1. Sb filling a single Ni vacancy 0.7 Å beneath the δ-Ni2Si(100) surface with Ni termination, Sb relaxes to an off-site position, axes chosen so that b < a < c: rev-vdW-DF2 (remark: this method missed its lab check on pure metals; reference state: a host atom moved far off its site; reference state: metastable, as a structure with a displaced host atom lies lower) solute segregation energy (zero at the corresponding site 3.8 Å deep, negative where this site is more stable) -3.17 eV
2. indium nitride (InN) [P6_3mc, #186], Si replacing In at the I2 fault, (0001) plane,, defect charge of +1: PBEsol on r²SCAN geometries (remark: not checked against measurements) dopant segregation energy at the site closest to the fault plane, taken from the side of the polar fault with the lower dopant energy, negative values meaning segregation is favored 0.117 eV, minimum segregation energy over sites near the planar fault, for the side of the polar fault on which the defect has the lower energy, negative if bound to the fault 0.005 eV
3. aluminum nitride (AlN) [P6_3mc, #186], thallium on an aluminum site at an I1-type (0001) stacking fault, defect charge of 0: PBEsol on r²SCAN geometries (remark: not checked against measurements) segregation energy at the site closest to the fault plane (negative = bound) -0.121 eV, minimum segregation energy among sites near the fault, negative if attractive -0.195 eV
4. Cu [Fm-3m], Sb on Cu's site at the intrinsic stacking fault on (111): PBEsol on r²SCAN geometries (remark: not checked against measurements) segregation energy at the site closest to the fault plane (negative = bound) -0.144 eV